First-principles data

Formula & Symmetry & Functional & Remark & Enthalpy of formation [eV atom⁻¹] \\
\hline
ZrGaMg2 & I4/mmm, no. 139 & MS1 & doubtful: it includes the strain energy of another functional's geometry & -0.13 \\
RuFeNi4 & Pmmm & r²SCAN & doubtful: it includes the strain energy of another functional's geometry & 0.03 \\
Co3NiSe4S4 & C2/m, no. 12 & rVV10 & - & -0.36 \\
Be6CdHgTe8 & F-43m & r²SCAN-L & doubtful: it includes the strain energy of another functional's geometry & -0.35 \\
Al2PAs & P1 & r²SCAN & - & -0.68 \\
ZrPd2Sb & P63/mmc, no. 194 & RPA@r²SCAN & - & -0.77 \\
Y2Ag6Al & C2/m, no. 12 & LDA & doubtful: it includes the strain energy of another functional's geometry & -0.24 \\
K2O8IBr & I-4m2, no. 119 & MACE-MPA-0+D3(BJ) (machine-learned potential) & - & -0.82 \\
TiTaNiGa5 & P4/mmm, no. 123 & r²SCAN & - & -0.20 \\
Ca2NiCd3Ga4 & P-4m2, no. 115 & r²SCAN+rVV10 & - & -0.25 \\
Cu2Ag & P63/mmc, no. 194 & PBEsol & - & 0.18 \\
BaAg2Ga & R-3m & optB86b-vdW & - & -0.26 \\